{"formula": "tetragonal Sc6Ir3RhSn2", "sg": "I4mm, no. 107", "xc": "SevenNet-0 (machine-learned potential)", "volume [Å³ per atom]": 19.0}
{"formula": "tetragonal InGa2AlSb4", "sg": "I-42m, no. 121", "case": "substitutional silicon on the aluminum site, site fraction 1/5", "xc": "HSE06 hybrid DFT", "remark": "doubtful: the k-mesh, or the interpolation on it, may be too coarse", "calculated maximum bandgap in the neighbourhood of the Fermi energy [eV]": 0.670}
{"formula": "CoTeBr", "sg": "C2/m", "case": "neutral Co interstitial, 36-atom cell, from the pure elements", "xc": "rVV10", "remark": "doubtful", "defect formation enthalpy ΔH_f [eV]": 1.48}
{"formula": "tetragonal Ba2CuN2", "sg": "I4/mmm, no. 139", "case": "substitutional rubidium on the barium site, site fraction 1/10", "xc": "HSE06 hybrid DFT", "average DOS within approximately ±0.4 eV of the Fermi level [states/eV per atom]": 0.484}
{"formula": "La2Ni4GeP3", "sg": "P-4m2", "case": "Si substituting for Ge, 1 in 4", "xc": "GGA-PBEsol", "average DOS within approximately ±0.4 eV of the Fermi level [states/eV per atom]": 0.527}
{"formula": "trigonal ScAuGa", "sg": "P31m, no. 157", "case": "substitutional lithium on the gold site (next to 6 Ga and 3 Sc), site fraction 1/9", "xc": "GGA-PBEsol", "average DOS within approximately ±0.4 eV of the Fermi level [states/eV per atom]": 0.433}
{"formula": "Ta2Mo3", "sg": "P4/mmm", "case": "(110) surface, 6.7 Å film", "xc": "r2SCAN meta-GGA", "work function Φ [eV]": 4.69}
{"formula": "NaCl-type hafnium carbide", "measured": "a = 4.64 Å", "xc": "r2SCAN meta-GGA", "cell length a [Å]": 4.641}
{"formula": "rhombohedral MgNi2AsO6", "sg": "R3, no. 146", "case": "substitutional tellurium on the arsenic site, site fraction 1/4", "xc": "r2SCAN+rVV10", "ΔE_sub [eV]": 0.69}
{"formula": "trigonal AlB2P3", "sg": "P3m1, no. 156", "case": "substitutional germanium on the phosphorus site (site 4 of 6), site fraction 1/18", "xc": "HSE06 hybrid DFT", "calculated ε(lowest unoccupied) − ε(highest occupied) [eV]": 0.000}
{"formula": "(0001) hexagonal Ca3InN3 surface", "sg": "P63/m, no. 176", "case": "5.0 Å thick layer", "xc": "DFT-LDA", "remark": "doubtful: it includes the strain energy of another functional's geometry", "surface energy σ [J/m^2]": 0.76}
{"formula": "(110) triclinic BaAs2Te2Se6 surface", "sg": "P-1, no. 2", "case": "13.0 Å thick layer", "xc": "GGA-PBEsol", "surface energy σ [J/m^2]": 0.17}